RPBE gives F(Al) in intermetallic Al3Ti (I4/mmm, no. 139) (Al 2b site, D0_22 structure) (remark: not checked against measurements) a formation energy relative to that of F's most stable site (extreme Al-rich limit, where a native defect costs no energy) of 1.88 eV, a formation energy relative to that of F's most stable site (extreme Ti-rich limit, where a native defect costs no energy) of 0.11 eV and a formation energy relative to that of F's most stable site (chemical potentials midway between their two extremes) of 0.68 eV.

r2SCAN meta-GGA predicts that off-center F on the Si site in platinum silicide (PtSi) (Pnma, no. 62) (remark: not checked against measurements; the crystal distorts easily, so it may depend on the cell; may depend on the cell's size) has a formation energy relative to that of F's most stable site (extreme Pt-rich limit, where a native defect costs no energy) of 0.00 eV, a formation energy relative to that of F's most stable site (extreme Si-rich limit, where a native defect costs no energy) of 1.10 eV and a formation energy relative to that of F's most stable site (chemical potentials midway between their two extremes) of 0.54 eV.

DFT (PBEsol) predicts that F(i) in tantalum silicide (TaSi2) (P6222, no. 180) (remark: not checked against measurements) has a formation energy relative to that of F's most stable site (extreme Ta-rich limit, where a native defect costs no energy) of 1.75 eV, a formation energy relative to that of F's most stable site (extreme Si-rich limit, where a native defect costs no energy) of 2.45 eV and a formation energy relative to that of F's most stable site (chemical potentials midway between their two extremes) of 0.71 eV.

RPBE predicts that F(i) in Rh (Fm-3m, no. 225) (remark: not checked against measurements; may not be converged with the cell's size) has a formation energy relative to that of F's most stable site of 1.45 eV.

r2SCAN meta-GGA predicts that F(Si) in cobalt silicide (CoSi) (P213, no. 198) (remark: not checked against measurements; it's magnetic in only some functionals) has a formation energy relative to that of F's most stable site (extreme Co-rich limit, where a native defect costs no energy) of 0.00 eV, a formation energy relative to that of F's most stable site (extreme Si-rich limit, where a native defect costs no energy) of 1.92 eV and a formation energy relative to that of F's most stable site (chemical potentials midway between their two extremes) of 0.24 eV.

DFT (PBEsol) predicts that off-center F on the Al site in intermetallic Mo3Al (Pm-3n, no. 223) (remark: not checked against measurements) has a formation energy relative to that of F's most stable site (extreme Mo-rich limit, where a native defect costs no energy) of 0.00 eV, a formation energy relative to that of F's most stable site (extreme Al-rich limit, where a native defect costs no energy) of 1.80 eV and a formation energy relative to that of F's most stable site (chemical potentials midway between their two extremes) of 0.53 eV.

DFT (PBEsol) gives F(i) in tungsten silicide (WSi2) (I4/mmm, no. 139) (remark: not checked against measurements) a formation energy relative to that of F's most stable site (extreme W-rich limit, where a native defect costs no energy) of 3.94 eV, a formation energy relative to that of F's most stable site (extreme Si-rich limit, where a native defect costs no energy) of 4.52 eV and a formation energy relative to that of F's most stable site (chemical potentials midway between their two extremes) of 2.63 eV.

RPBE gives off-center F on the Co site in cobalt silicide (CoSi2) (Fm-3m, no. 225) (remark: not checked against measurements) a formation energy relative to that of F's most stable site (extreme Co-rich limit, where a native defect costs no energy) of 0.00 eV, a formation energy relative to that of F's most stable site (extreme Si-rich limit, where a native defect costs no energy) of 0.00 eV and a formation energy relative to that of F's most stable site (chemical potentials midway between their two extremes) of 0.00 eV.

RPBE gives F(Si) in nickel silicide (Ni2Si) (Pnma, no. 62) (remark: not checked against measurements) a formation energy relative to that of F's most stable site (extreme Ni-rich limit, where a native defect costs no energy) of 0.00 eV, a formation energy relative to that of F's most stable site (extreme Si-rich limit, where a native defect costs no energy) of 2.37 eV and a formation energy relative to that of F's most stable site (chemical potentials midway between their two extremes) of 0.84 eV.

DFT (PBEsol) gives F(i) in intermetallic IrAl (Pm-3m, no. 221) (remark: not checked against measurements; may not be converged with the cell's size) a formation energy relative to that of F's most stable site (extreme Ir-rich limit, where a native defect costs no energy) of 3.27 eV, a formation energy relative to that of F's most stable site (extreme Al-rich limit, where a native defect costs no energy) of 3.44 eV and a formation energy relative to that of F's most stable site (chemical potentials midway between their two extremes) of 3.36 eV.

r2SCAN meta-GGA gives F(i) in intermetallic Al3Zr (I4/mmm, no. 139) (tetragonal D0₂₃ phase, Pearson symbol tI16) (remark: not checked against measurements) a formation energy relative to that of F's most stable site (extreme Al-rich limit, where a native defect costs no energy) of 1.31 eV, a formation energy relative to that of F's most stable site (extreme Zr-rich limit, where a native defect costs no energy) of 0.00 eV and a formation energy relative to that of F's most stable site (chemical potentials midway between their two extremes) of 0.00 eV.

DFT (PBEsol) gives F(i) in Ru (P63/mmc, no. 194) (remark: not checked against measurements) a formation energy relative to that of F's most stable site of 1.38 eV.